crystal, space group, case, functional, result, experiment
AlCu6Ti, "Pmm2, no. 25", "neutral copper vacancy (site 1 of 4), 32-atom simulation cell", GGA-PBEsol, density of states within about 0.4 eV of the Fermi level 0.475 states/eV per atom, -
TaSi4C5, P3m1, "As substituting for C (site 3 of 5), 1 in 20", GGA-PBEsol, density of states within about 0.4 eV of the Fermi level 0.165 states/eV per atom, -
ordered Sn0.25Si0.25Ge0.5, "P6_3mc, no. 186", "+0.8% biaxial strain in the (0001) plane, indexed on the ordered cell", GGA-PBEsol, density of states within about 0.4 eV of the Fermi level 0.083 states/eV per atom, -
Li4Mg3Cd, R-3m, -, GGA-PBE, density of states within about 0.4 eV of the Fermi level 0.361 states/eV per atom, -
Al3Ni2Co, "P2_1/m, no. 11", -, GGA-PBEsol, density of states within about 0.4 eV of the Fermi level 0.537 states/eV per atom, -
pyrite-type PdSe2, -, "gold incorporated on the palladium sublattice, site fraction 1/8", WC, density of states within about 0.4 eV of the Fermi level 0.545 states/eV per atom, -
ordered Sn0.25Ge0.75, "P-4m2, no. 115", "neutral germanium vacancy (next to 2 Ge and 2 Sn), 32-atom simulation cell", rev-vdW-DF2, density of states within about 0.4 eV of the Fermi level 0.253 states/eV per atom, -
NbTaVC3, "P3m1, no. 156", "neutral vanadium-on-niobium antisite, 24-atom simulation cell", WC, density of states within about 0.4 eV of the Fermi level 0.427 states/eV per atom, -
Ti2Hf2CN3, "R-3m, no. 166", -, GGA-PBE, density of states within about 0.4 eV of the Fermi level 0.324 states/eV per atom, -
NbSi2, "P3_112, no. 151", -, GGA-PBE, density of states within about 0.4 eV of the Fermi level 0.325 states/eV per atom, -
NbTaHf2C4, "P2/m, no. 10", "neutral hafnium-on-niobium antisite, 32-atom simulation cell", GGA-PBE, density of states within about 0.4 eV of the Fermi level 0.272 states/eV per atom, -
ZrGeSb, "P4/nmm, no. 129", "neutral germanium vacancy, 24-atom simulation cell", DFT-LDA, density of states within about 0.4 eV of the Fermi level 0.399 states/eV per atom, -
Sn3HfS4Se2Te2, -, two-dimensional crystal, GGA-PBEsol, density of states within about 0.4 eV of the Fermi level 0.261 states/eV per atom, -
Al2Zr4CN, "P-3m1, no. 164", -, DFT-LDA, density of states within about 0.4 eV of the Fermi level 0.374 states/eV per atom, -
NbTa2Ge6, "C222, no. 21", -, PW91, density of states within about 0.4 eV of the Fermi level 0.344 states/eV per atom, -
SnTi3, "Pm-3m, no. 221", -, r²SCAN, density of states within about 0.4 eV of the Fermi level 1.340 states/eV per atom, -
H-phase AlTi2C, -, "neutral aluminum-on-carbon antisite, 32-atom simulation cell", AM05, density of states within about 0.4 eV of the Fermi level 0.494 states/eV per atom, -
NbSiC2, "P3m1, no. 156", "nitrogen incorporated on the carbon sublattice (site 5 of 6), site fraction 1/18", GGA-PBEsol, density of states within about 0.4 eV of the Fermi level 0.187 states/eV per atom, -
VTiTa2O8, "Cm, no. 8", -, rev-vdW-DF2, density of states within about 0.4 eV of the Fermi level 0.353 states/eV per atom; spin polarisation near the Fermi level 53.37 %; largest spin moment on one atom 1.843 μB, -
Zn2Al3, C2/m, "In substituting for Zn, 1 in 14", GGA-PBEsol, density of states within about 0.4 eV of the Fermi level 0.358 states/eV per atom, -
PtCoO2, R-3m, "Bi substituting for Co, 1 in 7", GGA-PBE, density of states within about 0.4 eV of the Fermi level 0.417 states/eV per atom, -
dyscrasite (Ag3Sb), "Pmm2, no. 25", -, DFT-LDA, density of states within about 0.4 eV of the Fermi level 0.267 states/eV per atom, -
SnSi4Ge5, Cm, "Sb substituting for Si (site 4 of 4), 1 in 12", GGA-PBEsol, density of states within about 0.4 eV of the Fermi level 0.154 states/eV per atom, -
Zr2CSi, Pmc21, "neutral C-on-Si antisite, 32-atom cell", GGA-PBEsol, density of states within about 0.4 eV of the Fermi level 0.323 states/eV per atom, -
MoTiSi2, "Pmn2_1, no. 31", "neutral molybdenum-on-titanium antisite, 32-atom simulation cell", GGA-PBE, density of states within about 0.4 eV of the Fermi level 0.603 states/eV per atom, -
CsCl-type ZnMn, -, -, GGA-PBE, density of states within about 0.4 eV of the Fermi level 0.606 states/eV per atom; largest spin moment on one atom 3.259 μB, "Mn0.50Zn0.50 (alloy, β1, CsCl type, Pm-3m): ordered moment = 3.4 μB (for Mn, canted, total Mn moment, neutron diffraction)"
In3Ga3TeSe5, Pm, -, DFT-LDA, density of states within about 0.4 eV of the Fermi level 0.398 states/eV per atom, -
BiNa, "P4/mmm, no. 123", "neutral sodium-on-bismuth antisite, 32-atom simulation cell", WC, density of states within about 0.4 eV of the Fermi level 0.383 states/eV per atom, -
W2MoN3, P-6m2, "neutral B interstitial, 24-atom cell", DFT-LDA, density of states within about 0.4 eV of the Fermi level 0.378 states/eV per atom, -
Zr4CN3, Cmmm, "S substituting for N (site 2 of 2), 1 in 12", GGA-PBE, density of states within about 0.4 eV of the Fermi level 0.301 states/eV per atom, -
Zr2CN, "P4/mmm, no. 123", -, r²SCAN+D3(BJ)-ATM, density of states within about 0.4 eV of the Fermi level 0.240 states/eV per atom; shear modulus (Hill average) 184.1 GPa; Young's modulus (Hill average) 444.4 GPa; energy of mixing from ZrN and ZrC in the Fm-3m structure -54.17 meV/atom, -
Ca2Al3As3, P4mm, -, GGA-PBEsol, density of states within about 0.4 eV of the Fermi level 0.269 states/eV per atom, -